Simulation summary

When a pair made of a N vacancy and a Li dopant on a Ga site (V_N–Li_Ga) in wurtzite gallium mononitride (space group P6_3mc) (charge -1, atom: Ga with 3 N at 1.96 to 1.97 Å, 1.9 Å from the defect) is calculated with HSE06 ΔSCF on r2SCAN geometries (remark: such values missed their lab check, which had only other elements), the core-level Ga 2p binding-energy shift (relative to the perfect crystal) is -0.10 eV.
When a Ga atom (with a share of the trapped electrons; neighbours O at 1.87, 1.90 and 1.93 Å; nearest metal In at 2.72 Å; 1.76 Å from the defect) at an O vacancy (charge 0; the missing O was bonded to 2 In and 2 Ga; nearest metals Ga at 1.8 Å, In at 1.9 Å, Ga at 2.4 Å, In at 2.6 Å and Ga at 3.4 Å) in amorphous InGaZnO4 of low density (5.53 g/cm³) is calculated with r2SCAN ΔSCF (remark: not checked against measurements; a learned potential made the glass), the core-level Ga 2p binding-energy shift (relative to its element's mean in the defect-free film) is -0.89 eV.
When a Ga atom (bonded to 3 N at 1.94 Å; 2.0 Å from the defect's centre; 1.0 Å into the Al0.25Ga0.75N from the interface at the N face (000-1) of GaN) at an N vacancy (charge +1; 1.6 Å into the Al0.25Ga0.75N from the interface at the N face (000-1) of GaN) in a stack of fully strained Al0.25Ga0.75N epilayer on GaN(0001) is calculated with HSE06 ΔSCF (remark: atoms' shifts narrowly missed their lab check; one small model of the interface; the alloy is an ordered stand-in; includes this model's interface dipole), the core-level Ga 2p binding-energy shift (relative to the mean line inside the GaN without the defect) is 0.59 eV.
We ran r2SCAN ΔSCF on a Ga atom (with a share of the trapped electrons; neighbours O at 1.88, 1.90 and 1.95 Å; nearest metal In at 2.70 Å; 4.09 Å from the defect) at interstitial H (charge -1; as a hydroxyl; nearest metals Ga at 2.3 Å, Ga at 2.5 Å, In at 2.6 Å, Ga at 2.6 Å and In at 2.9 Å) in indium gallium oxide (amorphous, 1 In per 1 Ga) (remark: not checked against measurements; a learned potential made the glass; metals trap two of the electrons, and in HSE06 such forms are almost never as stable as charge +1; includes a lasting rearrangement of the glass; without the cell's charged background, about 0.2 eV higher per unit of positive charge) and found that its core-level Ga 2p binding-energy shift (relative to its element's mean in the defect-free film) is -0.18 eV.
We ran r2SCAN ΔSCF on HSE06 geometries on a Ga atom (bonded to 4 N at 1.84 to 2.03 Å; 1.8 Å from the defect's centre; 1.3 Å into the GaN from the interface at the N face (000-1) of GaN) at an N dangling bond (backed by three Ga) (charge -1; 0.8 Å into the GaN from the interface at the N face (000-1) of GaN) in a stack of Si3N4 on polar-face GaN (remark: atoms' shifts narrowly missed their lab check; one small model of the interface) and found that its core-level Ga 2p binding-energy shift (relative to the same atom without the defect) is -0.99 eV.
When a Ga atom (neighbours O at 1.88, 1.99, 2.03 and 2.06 Å; H at 1.58 Å; nearest metal Zn at 2.92 Å; 1.58 Å from the defect) at an O vacancy holding one H (charge +1; as H on metal; the missing O was bonded to 1 In and 2 Ga; nearest metals Ga at 1.9 Å, Ga at 2.2 Å, In at 2.8 Å, In at 3.4 Å and In at 3.5 Å) in amorphous In-Ga-Zn oxide (In:Ga:Zn = 3:1:1) is calculated with LAK ΔSCF on r2SCAN geometries (remark: not checked against measurements; a learned potential made the glass; without the cell's charged background, about 0.2 eV higher per unit of positive charge), the core-level Ga 2p binding-energy shift (relative to its element's mean in the defect-free film) is -0.32 eV.
We ran PBEsol ΔSCF on HSE06 geometries on a Ga atom (bonded to 2 N at 1.97 to 2.00 Å, 1 O at 2.19 Å and 1 Al at 2.52 Å; 2.1 Å from the defect's centre; 0.6 Å into the GaN from the interface at the Ga face (0001) of GaN) at an N vacancy (charge +1; 1.5 Å into the GaN from the interface at the Ga face (0001) of GaN) in a stack of GaN(0001)–Al2O3 interface structure (remark: atoms' shifts narrowly missed their lab check; one small model of the interface; the glass has partly ordered; includes a wider rearrangement of the stack; atoms move off their sites) and found that its core-level Ga 2p binding-energy shift (relative to the same atom without the defect) is 0.17 eV, its initial-state part of the Ga 2p shift (relative to the same atom without the defect) is 0.47 eV and its final-state (screening) part of the Ga 2p shift (relative to the same atom without the defect) is -0.30 eV.
When a metal with a share of the trapped electrons at an O vacancy holding one H (charge -1; with two electrons trapped on metals) in amorphous InGaZnO_x (In/Ga/Zn molar ratio 1/4/1) is calculated with r2SCAN ΔSCF (remark: not checked against measurements; a learned potential made the glass; without the cell's charged background, about 0.2 eV higher per unit of positive charge; some sites may ionize in a larger cell; some sites include a lasting rearrangement of the glass; most sites are probably less stable than at charge +1), the core-level Ga 2p binding-energy shift (relative to its element's mean in the defect-free film, mean over 31 sites where that is Ga) is -0.60 eV, the core-level Ga 2p binding-energy shift (relative to its element's mean in the defect-free film, lowest of 31 sites where that is Ga) is -1.32 eV, the core-level Ga 2p binding-energy shift (relative to its element's mean in the defect-free film, highest of 31 sites where that is Ga) is 0.17 eV, the core-level Ga 2p binding-energy shift (relative to its element's mean in the defect-free film, mean over the 23 sites where it's bonded to 3 O) is -0.60 eV, the core-level Ga 2p binding-energy shift (relative to its element's mean in the defect-free film, mean over the 4 sites where it's bonded to 4 O) is -0.55 eV and the core-level In 3d binding-energy shift (relative to its element's mean in the defect-free film, mean over 11 sites where that is In) is -0.60 eV.
When a Ga atom (neighbours O at 1.82, 1.90 and 1.93 Å; H at 1.54 Å; nearest metal Zn at 3.05 Å; 1.54 Å from the defect) at an O vacancy with one H 2.8 Å away (charge -1; as H on metal; the missing O was bonded to 3 Ga; the metals nearest to the vacant site are Ga at 1.5 Å, Ga at 1.6 Å, Ga at 2.3 Å, Ga at 2.9 Å and Ga at 3.1 Å) in gallium zinc oxide (amorphous, 5 Ga per 1 Zn) is calculated with HSE06 ΔSCF on r2SCAN geometries (remark: not checked against measurements; a learned potential made the glass; metals trap two of the electrons; without the cell's charged background, about 0.2 eV higher per unit of positive charge), the core-level Ga 2p binding-energy shift (relative to its element's mean in the defect-free film) is -0.75 eV.
When a Ga atom (neighbours O at 1.81, 1.85, 1.85 and 1.94 Å; nearest metal In at 3.05 Å; 2.7 Å from the defect) at interstitial H (charge +1; as a hydroxyl; nearest metals Ga at 2.5 Å, In at 2.6 Å, Ga at 2.7 Å, In at 2.9 Å and Ga at 2.9 Å) in amorphous InGaZnO_x (In/Ga/Zn molar ratio 2/3/1) is calculated with HSE06 ΔSCF on r2SCAN geometries (remark: not checked against measurements; a learned potential made the glass; without the cell's charged background, about 0.2 eV higher per unit of positive charge), the core-level Ga 2p binding-energy shift (relative to its element's mean in the defect-free film) is 0.13 eV.
We ran LAK ΔSCF on r2SCAN geometries on a Ga atom (with a share of the trapped electrons; neighbours O at 1.91, 1.94, 2.09 and 2.25 Å; nearest metal Ga at 2.65 Å; 1.48 Å from the defect) at an O vacancy (charge 0; the missing O was bonded to 3 Ga; nearest metals Ga at 1.5 Å, Ga at 1.6 Å, Ga at 2.1 Å, Ga at 3.3 Å and Ga at 3.4 Å) in indium gallium oxide (amorphous, 1 In per 5 Ga) (remark: not checked against measurements; a learned potential made the glass) and found that its core-level Ga 2p binding-energy shift (relative to its element's mean in the defect-free film) is 0.02 eV.
We ran LAK ΔSCF on r2SCAN geometries on a Ga atom (neighbours O at 1.80, 1.84, 1.85 and 1.97 Å; nearest metal In at 3.10 Å) in indium gallium oxide (amorphous, 2 In per 1 Ga) (defect-free, melt-quenched sample 5) (remark: not checked against measurements; a learned potential made the glass) and found that its core-level Ga 2p binding-energy shift (relative to its element's mean in the defect-free film) is 0.03 eV.
When a Ga atom (bonded to 3 N at 1.87 to 1.89 Å and 1 H at 1.95 Å; bonded to the added H; 3.4 Å into the GaN from the interface at the N face (000-1) of GaN) at interstitial H (charge +1; 5.4 Å into the GaN from the interface at the N face (000-1) of GaN) in a stack of Al2SiO5 on GaN(0001) is calculated with PBEsol ΔSCF on HSE06 geometries (remark: atoms' shifts narrowly missed their lab check; one small model of the interface), the core-level Ga 2p binding-energy shift (relative to the same atom without the defect) is 1.15 eV, the initial-state part of the Ga 2p shift (relative to the same atom without the defect) is 1.27 eV and the final-state (screening) part of the Ga 2p shift (relative to the same atom without the defect) is -0.12 eV.
We ran r2SCAN ΔSCF on a Ga atom (with a share of the trapped electrons; neighbours O at 1.85, 1.85 and 1.89 Å; nearest metal Ga at 2.38 Å; 4.75 Å from the defect) at interstitial H (charge -1; as a hydroxyl; nearest metals Ga at 2.4 Å, Zn at 2.5 Å, Ga at 2.7 Å, Zn at 2.8 Å and Ga at 2.9 Å) in gallium zinc oxide (amorphous, 2 Ga per 1 Zn) (remark: not checked against measurements; a learned potential made the glass; metals trap two of the electrons; includes a lasting rearrangement of the glass; without the cell's charged background, about 0.2 eV higher per unit of positive charge) and found that its core-level Ga 2p binding-energy shift (relative to its element's mean in the defect-free film) is -0.50 eV.
When a metal with a share of the trapped electrons at an O vacancy holding one H (charge -1; with two electrons trapped on metals) in amorphous In-Ga-Zn oxide (In:Ga:Zn = 2:1:2) is calculated with LAK ΔSCF on r2SCAN geometries (remark: not checked against measurements; a learned potential made the glass; without the cell's charged background, about 0.2 eV higher per unit of positive charge; most sites may ionize in a larger cell; some sites aren't minima in HSE06; some sites include a lasting rearrangement of the glass; most sites are probably less stable than at charge +1), the core-level Ga 2p binding-energy shift (relative to its element's mean in the defect-free film, mean over 8 sites where that is Ga) is -0.52 eV, the core-level Ga 2p binding-energy shift (relative to its element's mean in the defect-free film, lowest of 8 sites where that is Ga) is -0.76 eV, the core-level Ga 2p binding-energy shift (relative to its element's mean in the defect-free film, highest of 8 sites where that is Ga) is -0.35 eV, the core-level In 3d binding-energy shift (relative to its element's mean in the defect-free film, mean over 28 sites where that is In) is -0.33 eV, the core-level In 3d binding-energy shift (relative to its element's mean in the defect-free film, lowest of 28 sites where that is In) is -0.84 eV and the core-level In 3d binding-energy shift (relative to its element's mean in the defect-free film, highest of 28 sites where that is In) is 0.04 eV.
We ran LAK ΔSCF on r2SCAN geometries on a Ga atom (neighbours O at 1.93, 1.95, 1.96, 1.99, 2.03 and 2.16 Å; nearest metal Ga at 2.90 Å) in indium gallium oxide (amorphous, 3 In per 1 Ga) (defect-free, melt-quenched sample 8) (remark: not checked against measurements; a learned potential made the glass) and found that its core-level Ga 2p binding-energy shift (relative to its element's mean in the defect-free film) is -0.13 eV.
When a Ga atom (neighbours O at 1.80, 1.83, 1.84 and 1.96 Å; nearest metal In at 3.06 Å; 2.61 Å from the defect) at an O vacancy (charge +2; the missing O was bonded to 2 In and 1 Ga; nearest metals In at 2.5 Å, Ga at 2.6 Å, In at 2.6 Å, In at 3.2 Å and In at 3.5 Å) in amorphous InGaZnO_x (In/Ga/Zn molar ratio 4/1/1) is calculated with HSE06 ΔSCF on r2SCAN geometries (remark: not checked against measurements; a learned potential made the glass; without the cell's charged background, about 0.2 eV higher per unit of positive charge), the core-level Ga 2p binding-energy shift (relative to its element's mean in the defect-free film) is 0.37 eV.
When a Ga atom (bonded to 4 O at 1.89 to 2.01 Å and 1 S at 2.24 Å; bonded to the added S; 0.7 Å into the amorphous InGaZnO4 from the interface) at an O vacancy with added S (charge 0; 2.6 Å into the amorphous InGaZnO4 from the interface) in a stack of amorphous Al2O3/amorphous InGaZnO4 heterostructure is calculated with HSE06 ΔSCF (remark: atoms' shifts narrowly missed their lab check; one small model of the interface), the core-level Ga 2p binding-energy shift (relative to the same atom without the defect) is 0.08 eV.
When a Ga atom (neighbours O at 1.84, 1.86, 1.88 and 1.91 Å; nearest metal In at 2.94 Å; 2.38 Å from the defect) at interstitial H (charge +1; as a hydroxyl; nearest metals Ga at 2.4 Å, Ga at 2.5 Å, In at 2.5 Å, Ga at 2.6 Å and In at 2.8 Å) in indium gallium oxide (amorphous, 1 In per 2 Ga) is calculated with LAK ΔSCF on r2SCAN geometries (remark: not checked against measurements; a learned potential made the glass; without the cell's charged background, about 0.2 eV higher per unit of positive charge), the core-level Ga 2p binding-energy shift (relative to its element's mean in the defect-free film) is 0.59 eV.
We ran r2SCAN ΔSCF on a pair made of interstitial Li and a substitutional Ga atom (Li_i–Ga_Ge) in diamond-cubic germanium (at the measured lattice, charge 0, atom: Ga with 4 Ge at 2.39 to 2.48 Å and 1 Li at 2.49 Å, part of the defect) (remark: such values missed their lab check, which had only other elements; one k-point can split like atoms by about 0.3 eV) and found that its core-level Ga 2p binding-energy shift (relative to Ga on Ge's site at charge -1) is 0.41 eV, its initial-state part of the Ga 2p shift (relative to Ga on Ge's site at charge -1) is 0.43 eV and its final-state (screening) part of the Ga 2p shift (relative to Ga on Ge's site at charge -1) is -0.02 eV.
We ran LAK ΔSCF on r2SCAN geometries on a Ga atom (neighbours O at 1.81, 1.88, 2.14 and 2.14 Å; H at 1.65 Å; nearest metal Zn at 2.94 Å; 1.65 Å from the defect) at an O vacancy holding one H (charge +1; as H on metal; the missing O was bonded to 2 In, 1 Ga and 1 Zn; nearest metals Ga at 1.7 Å, In at 2.2 Å, In at 2.5 Å, Zn at 2.5 Å and Ga at 3.2 Å) in amorphous InGaZnO_x (In/Ga/Zn molar ratio 2/1/3) (remark: not checked against measurements; a learned potential made the glass; without the cell's charged background, about 0.2 eV higher per unit of positive charge) and found that its core-level Ga 2p binding-energy shift (relative to its element's mean in the defect-free film) is 0.25 eV.
We ran HSE06 ΔSCF on a Ga atom (bonded to 1 O at 1.85 Å and 2 As at 2.35 to 2.40 Å; 0.0 Å from the defect's centre; 1.1 Å into the GaAs from the interface) at a Ga dangling bond (backed by two As and one O) (charge +1; 1.1 Å into the GaAs from the interface) in a stack of Ga-terminated GaAs(001)/Al2O3 heterostructure (remark: atoms' shifts narrowly missed their lab check; one small model of the interface) and found that its core-level Ga 2p binding-energy shift (relative to the mean line inside the GaAs without the defect) is 1.02 eV.
We ran LAK ΔSCF on r2SCAN geometries on a Ga atom (with a share of the trapped electrons; neighbours O at 1.90, 1.92 and 2.12 Å; nearest metal Zn at 2.34 Å; 1.74 Å from the defect) at an O vacancy (charge 0; the missing O was bonded to 1 In, 1 Ga and 2 Zn; nearest metals Ga at 1.7 Å, Zn at 2.0 Å, In at 2.4 Å, Zn at 2.5 Å and Ga at 3.2 Å) in amorphous In-Ga-Zn oxide (In:Ga:Zn = 3:2:1) (remark: not checked against measurements; a learned potential made the glass) and found that its core-level Ga 2p binding-energy shift (relative to its element's mean in the defect-free film) is -0.58 eV.
When a Ga atom (with a share of the trapped electrons; neighbours O at 1.82, 1.88 and 1.97 Å; nearest metal Ga at 2.44 Å; 1.87 Å from the defect) at an O vacancy (charge 0; the missing O was bonded to 2 Ga and 1 Zn; nearest metals Ga at 1.6 Å, Ga at 1.9 Å, Zn at 2.6 Å, Ga at 3.0 Å and Ga at 3.1 Å) in amorphous InGaZnO_x (In/Ga/Zn molar ratio 1/2/1) is calculated with r2SCAN ΔSCF (remark: not checked against measurements; a learned potential made the glass), the core-level Ga 2p binding-energy shift (relative to its element's mean in the defect-free film) is -0.21 eV.
We ran PBEsol ΔSCF on HSE06 geometries on a Ga atom (bonded to 1 H at 1.88 Å and 4 N at 1.97 to 2.02 Å; bonded to the added H; 3.9 Å into the Al0.25Ga0.75N from the interface at the N face (000-1) of Al0.25Ga0.75N) at interstitial H (charge -1; 4.5 Å into the Al0.25Ga0.75N from the interface at the N face (000-1) of Al0.25Ga0.75N) in a stack of SiO2 on polar-face Al0.25Ga0.75N (remark: atoms' shifts narrowly missed their lab check; one small model of the interface) and found that its core-level Ga 2p binding-energy shift (relative to the mean line inside the Al0.25Ga0.75N without the defect) is -0.57 eV, its initial-state part of the Ga 2p shift (relative to the mean line inside the Al0.25Ga0.75N without the defect) is -0.61 eV and its final-state (screening) part of the Ga 2p shift (relative to the mean line inside the Al0.25Ga0.75N without the defect) is 0.04 eV.
When a Ga atom (neighbours O at 1.82, 1.85, 1.85 and 1.91 Å; nearest metal Ga at 2.87 Å; 2.93 Å from the defect) at an O vacancy (charge +2; the missing O was bonded to 2 Ga; nearest metals Ga at 2.5 Å, Ga at 2.9 Å, Ga at 3.2 Å, Ga at 3.4 Å and Ga at 3.6 Å) in amorphous Ga2O3 is calculated with HSE06 ΔSCF on r2SCAN geometries (remark: not checked against measurements; a learned potential made the glass; includes a lasting rearrangement of the glass; without the cell's charged background, about 0.2 eV higher per unit of positive charge), the core-level Ga 2p binding-energy shift (relative to its element's mean in the defect-free film) is 0.73 eV.
We ran HSE06 ΔSCF on r2SCAN geometries on B on Al's site next to Ga on Al's site in wurtzite AlN (space group P63mc) (charge 0, atom: Ga with 4 N at 1.92 to 1.99 Å, part of the defect) (remark: such values missed their lab check, which had only other elements) and found that its core-level Ga 2p binding-energy shift (relative to Ga on Al's site at charge 0) is 0.00 eV.